Calculated properties

Formula & Space group & Case & Method & Lattice thermal conductivity in its best direction at 400 K by the Boltzmann equation in r2SCAN [W/(m K)] & Mean lattice thermal conductivity with one isotope of each element at 400 K by the Boltzmann equation in r2SCAN [W/(m K)] & Share of the heat-carrying phonons' scattering that is by four-phonon collisions at 400 K by the Boltzmann equation in r2SCAN [%] & Free path beyond which half of the heat is carried at 400 K by the Boltzmann equation in r2SCAN [nm] & Lattice thermal conductivity along a at 400 K by the Boltzmann equation in r2SCAN [W/(m K)] & Lattice thermal conductivity along b at 400 K by the Boltzmann equation in r2SCAN [W/(m K)] \\
\hline
Ag$_2$Ga$_2$SeS$_3$ & C2 & temperature: 400 & r2SCAN & 0.66 & 0.61 & 33.4 & 4.8 & 0.56 & 0.61 \\